Simulation summary

With DFT (PBEsol), we obtain for a (0 1 0)-oriented SSeZn2 surface (Cm) (7.8 Å slab) a surface energy σ of 0.40 J/m^2.
With HSE06 hybrid DFT, we obtain for the (10-10) facet of mercury sulfide (HgS) (P6_3mc) (11.0 Å slab) a conduction band minimum below the vacuum level of 4.89 eV.
With DFT (PBEsol), we obtain for a (1 1 0)-oriented AgAl2Cu surface (Pmmm) (8.2 Å slab) a work function of 4.45 eV.
Calculations on the (10-10) facet of dihafnium sulfide (Hf2S) (P6_3/mmc) (11.7 Å slab) with DFT (PBE) yield a mean nearest-neighbour distance of 2.590 Å, a z_max − z_min of the slab's atomic positions of 10.54 Å and a shortest interatomic contact of 2.529 Å.
Calculations on FeCo4ZnO8 (R3m) with PBE+U (remark: doubtful: it includes the strain energy of another functional's geometry) yield an alloy formation enthalpy from the F-43m parent compounds Fe5ZnO8 and Co5ZnO8 of -14.88 meV per atom.
With r²SCAN+rVV10, we obtain for a sheet of WMoS4 (Cm) (2 layers) (remark: doubtful) a conduction band minimum below the vacuum level of 4.21 eV.
With DFT (PBEsol), we obtain for InN2OP (Cm) a m_e* of 0.45 m0.
With DFT-LDA, we obtain for Zn3As2P4 (P-43m) an atomic volume of 19.6 Å³ per atom.
With DFT (PBEsol), we obtain for a (1 1 0)-oriented delta-titanium hydride surface (7.7 Å slab) a DOS near E_F (about ±0.2 eV) of 0.485 states/eV per atom.
Calculations on LaSc2S3 (Immm) with SevenNet-l3i5 (machine-learned potential) yield a bulk modulus K of 96 GPa.
With rVV10, we obtain for a sheet of WMoTe4 (Pmmn) (2 layers) an E_vac − E_VBM of 4.89 eV.
Calculations on the (11-20) surface of Al3As2Sb (P3m1) (4.1 Å film) with r²SCAN+rVV10 yield a conduction band minimum below the vacuum level of 3.64 eV.